Calculated properties

At the HSE06 level, Si on the As site next to a vacant Ga site in gallium arsenide (remark: Si_As–v_Ga(0) can rearrange into a lower defect; Si_As–v_Ga can rearrange into a lower defect) shows a metastable trap level E$_{t}$ − E$_{v}$ (0/-) of 0.66 eV and a metastable trap depth E$_{c}$ − E$_{t}$ (0/-) of 0.69 eV. At the HSE06 level, Fe on the Ga site next to Sn on the Ga site in beta-gallium oxide (space group C2/m, no. 12) shows a μ$_{spin}$(q = +1) of 5 μ_B and a μ$_{spin}$(q = 0) of 4 μ_B. According to r2SCAN with HSE06 band edges, Nb on the Ti site in TiGa$_{4}$O$_{8}$ (space group C2/m, no. 12) (remark: further charges may be stable) has a ZPL (h⁺ capture at q = 0) of 3.39 eV, a Franck-Condon shift d$_{FC}$ for capture of a hole by a center of charge 0 of 0.89 eV, a mean phonon energy ħω for hole capture at q = 0 of 72 meV, a lower-bound estimate of the Huang–Rhys parameter S for hole trapping in charge state 0 of 12.4, a classical activation energy for non-radiative capture of a hole by the defect with charge 0 of 1.75 eV and a PL band maximum ħω_max for radiative capture of a VBM hole in charge state 0 of 2.50 eV. At the r²SCAN level, a neutral vacant S site in ordered MgSe$_{0.5}$S$_{0.5}$ (space group R-3m, no. 166) (S-rich chemical potentials) shows an unrelaxed defect formation energy of 4.85 eV and a change in total magnetic moment of 0.0 μ_B. According to r2SCAN with HSE06 band edges, Zn on the W site in WZn$_{3}$N$_{4}$ (space group Pmn2$_{1}$, no. 31) has a trap level E$_{t}$ − E$_{v}$ (2+/+) of 1.51 eV, a trap depth E$_{c}$ − E$_{t}$ (2+/+) of 2.33 eV, a trap level E$_{t}$ − E$_{v}$ (2-/3-) of 2.34 eV, a trap depth E$_{c}$ − E$_{t}$ (2-/3-) of 1.51 eV, a trap level E$_{t}$ − E$_{v}$ (3-/4-) of 2.88 eV and a trap depth E$_{c}$ − E$_{t}$ (3-/4-) of 0.97 eV. At the r2SCAN+U level, the (01-12) facet of tusionite (MnSnB$_{2}$O$_{6}$) (terminated by a half-occupied layer of O, with a half-occupied layer of B$_{2}$O$_{2}$, a half-occupied layer of O and MnSn beneath) shows a μ$_{loc}$ (topmost Mn atoms) of 4.24 μ_B. At the r²SCAN level, the (001) facet of BeGeAsP (space group I2$_{1}$2$_{1}$2$_{1}$, no. 24) (terminated by a half-occupied layer of As, with BeGe beneath) shows an outward relaxation of surface As atoms relative to the slab center of 0.04 Å. At the r²SCAN level, Cu on the Zn site next to S on the O site in zinc oxide (remark: Cu_Zn–S_O can rearrange into a lower defect) shows a trap level E$_{t}$ − E$_{v}$ (2+/+) of -1.05 eV and a trap level E$_{t}$ − E$_{v}$ (+/0) of 0.15 eV. According to r2SCAN with HSE06 band edges, a Mg self-interstitial in ZrMg$_{6}$O$_{8}$ (space group Fm-3m, no. 225) (remark: further charges may be stable; The perfect crystal gains by a distortion that a defect or a carrier set off in another calculation, so it is probably unstable at 0 K, and these numbers are for the undistorted form) has an unpaired electron count at charge +2 of 0.00 and an unpaired electron count at charge +1 of 1. At the r²SCAN level, the (001) facet of MnSr$_{3}$N$_{4}$ (space group P1, no. 1) (terminated by a half-occupied layer of Sr, with SrN beneath) shows a WF of 2.30 eV. According to r2SCAN+rVV10 with HSE06 band edges, Cu on the Ga site in Ga$_{3}$Cu$_{3}$Te$_{4}$Se$_{2}$ (space group C2, no. 5) (4c site (0.21, 0.99, 0.47)) has a trap level E$_{t}$ − E$_{v}$ (0/-) of 0.07 eV, a trap depth E$_{c}$ − E$_{t}$ (0/-) of 1.24 eV, a trap level E$_{t}$ − E$_{v}$ (-/2-) of 0.31 eV and a trap depth E$_{c}$ − E$_{t}$ (-/2-) of 1.00 eV. At the HSE06 level, Si on the Se site in Ba$_{2}$SiSe$_{4}$ (space group P2$_{1}$/m, no. 11) (Wyckoff 2e, x = 0.59, y = 0.25, z = 0.36) shows a trap level E$_{t}$ − E$_{v}$ (-/2-) of 2.56 eV and a trap depth E$_{c}$ − E$_{t}$ (-/2-) of 0.69 eV. According to r2SCAN with HSE06 band edges, Al on the Mg site in MgBi$_{2}$O$_{4}$ (space group C2/m, no. 12) (defect formation energy minimized over growth conditions) (remark: further charges may be stable) has a defect formation energy with E$_{F}$ halfway between the VBM and CBM of 0.11 eV. At the HSE06 level, B on O's site in HfO2 (space group Pca21) (site 4a at 0.13 0.43 0.36) (remark: further charges may be stable) shows a ZPL (h⁺ capture at q = +2) of 3.86 eV, a Franck-Condon shift d$_{FC}$ for capture of a hole by a center of charge +2 of 1.47 eV, a PL band maximum ħω_max for radiative capture of a VBM hole in charge state +2 of 2.39 eV and an emission linewidth at 300 K for hole capture by the +2 charge state of 0.83 eV. According to HSE06, the (130) facet of calcium titanate-type magnesium aluminate (MgO-terminated, with 2 O beneath, from the bulk band edges) has an ionization potential (IP) of 6.62 eV. According to HSE06, the (010) facet of Ag$_{3}$SiF$_{7}$ (space group Cm, no. 8) (Ag-terminated, with 2 F beneath, from the bulk band edges) has an electron affinity (EA) of 5.57 eV. At the r2SCAN with HSE06 band edges level, Ru on the Ta site in B-tantalum pentoxide (space group C2/c, no. 15) (remark: further charges may be stable) shows an emission linewidth at 300 K for hole capture by the -1 charge state of 0.58 eV. At the r2SCAN with HSE06 band edges level, Mg on the Cu site in silver copper sulfide (space group Pnma, no. 62) (defect formation energy minimized over growth conditions) (remark: further charges may be stable) shows a defect formation energy with E$_{F}$ halfway between the VBM and CBM of 1.55 eV. According to HSE06, the (100) facet of Au$_{2}$Tl$_{2}$P$_{2}$Se$_{6}$ (space group C2/m, no. 12) (Tl-terminated, with Se and 2 Se beneath, from the bulk band edges) has an ionization potential (IP) of 5.19 eV. At the r²SCAN level, a random alloy of Gd3Nb0.7Sb0.3O7 (space group Cmcm) (remark: The cell didn't keep the structure that is given, since the atoms of one kind of site moved 0.22 Å together, so its values are those of a distorted form) shows a mixing enthalpy of -1.8 meV/atom, a symmetric Margules parameter W of -0.092 eV per shared site, a net spin magnetic moment per atom of 0.00 μB/atom, a calculated density of 7.51 g/cm³ and a unit-cell volume increase over the Vegard value of 0.7 %. At the r2SCAN with HSE06 band edges level, O on the P site in RuSi$_{4}$P$_{4}$ (space group P1, no. 1) (Wyckoff position 1a (0.77, 0.64, 0.56)) (remark: further charges may be stable) shows an emission linewidth at 300 K for hole capture by the -1 charge state of 0.50 eV. At the r2SCAN with HSE06 band edges level, a vacant Se site in AlZn$_{2}$CuSe$_{4}$ (space group I-42m, no. 121) shows a trap level E$_{t}$ − E$_{v}$ (2+/0) of 0.76 eV, a trap depth E$_{c}$ − E$_{t}$ (2+/0) of 1.48 eV, a trap level E$_{t}$ − E$_{v}$ (0/-) of 1.76 eV, a trap depth E$_{c}$ − E$_{t}$ (0/-) of 0.48 eV, a trap level E$_{t}$ − E$_{v}$ (-/2-) of 2.19 eV and a trap depth E$_{c}$ − E$_{t}$ (-/2-) of 0.05 eV. At the r2SCAN with HSE06 band edges level, Te on the Sb site in PtSiSb (space group Pbca, no. 61) (defect formation energy minimized over growth conditions) shows a defect formation energy with E$_{F}$ halfway between the VBM and CBM of 0.30 eV. At the HSE06 level, the (001) facet of magnesium tetraphosphide (space group P2$_{1}$/c, no. 14) (P-terminated, with 2 P beneath, from the bulk band edges) shows an electron affinity (EA) of 4.36 eV. According to r²SCAN, a self-localized hole in bismuth oxide (space group P2$_{1}$/c, no. 14) has a trapping energy of 0.30 eV, a trap level above the valence band edge of 0.97 eV and a lattice deformation energy of 0.67 eV. At the r²SCAN level, the (100) facet of sigma-AlNb$_{2}$ (Al-terminated, with 2 Nb beneath) shows a WF of 4.30 eV. According to r2SCAN+rVV10, Ta$_{2}$Te$_{2}$Se (space group C2/m, no. 12) has a Fermi-level DOS including spin-orbit effects of 0.30 per eV per atom. According to DD-RSH-CAM, Ti on the Y site in YAG (YAG) (space group Ia-3d, no. 230) has a spectral width of the emission at T = 300 K (e⁻ capture, initial q = +1) of 0.77 eV. At the r2SCAN+rVV10 with HSE06 band edges level, Zn on the Ga site in gallium antimonide (defect formation energy minimized over growth conditions) shows a defect formation energy of the 0 charge state for E$_{F}$ at the valence band edge of 0.22 eV and a defect formation energy of the -1 charge state for E$_{F}$ at the valence band edge of 0.23 eV. According to r²SCAN, the (10-10) facet of Sn$_{3}$Pt$_{2}$ (space group P6$_{3}$/mmc, no. 194) (terminated by a half-occupied layer of Sn, with PtSn beneath) has a surface energy σ of 0.79 J/m². At the r²SCAN level, the random-alloy phase of CoCuMnSn (space group Fm-3m, no. 225) shows a volume of 14.2 Å3/atom. At the r²SCAN level, Mg$_{2}$Li$_{2}$P$_{3}$O$_{9}$N (space group P2$_{1}$3, no. 198) shows a d$_{NN}$(P–O) of 1.51 Å, a d$_{NN}$(P–N) of 1.76 Å, a d$_{NN}$(Li–O) of 1.89 Å and a d$_{NN}$(Mg–O) of 2.04 Å.